Compound, Space group, System, Theory, Calculated band gap E_g [eV]
tetragonal ordered Ta0.2Nb0.8Ru (110), P4/m, 10.1 Å slab, GGA-PBEsol, 0.00
monoclinic Y6PSb5, C2/m, -, TM, 0.00